First-principles data

At the r²SCAN+rVV10 level, wurtzite AlN with Sc replacing Al at the 180° domain wall on (10-10) (the zigzag inversion boundary IDB*, at -2% biaxial strain across the polar axis, charge 0, one defect per 92 Å² of wall) shows a shortest bond of Sc (at its best place at the wall) of 2.01 Å, a Bader charge of Sc (at its best place at the wall) of 1.86 e, a shortest bond of Sc (in its preferred domain) of 2.01 Å and a Bader charge of Sc (in its preferred domain) of 1.86 e. According to r²SCAN+rVV10, Sc in place of Ga paired with Sc in place of Ga at the 180° domain wall on (10-10) in wurtzite GaN (the zigzag inversion boundary IDB*, charge 0, defect at (0.333, 0.667, 0) and (-0.333, 0.333, -0.5) of the non-polar parent's cell, one defect per 99 Å² of wall) has a shortest bond of Sc (at its best place at the wall) of 2.04 Å, a Bader charge of Sc (at its best place at the wall) of 1.89 e, a shortest bond of Sc (in its preferred domain) of 2.05 Å and a Bader charge of Sc (in its preferred domain) of 1.89 e.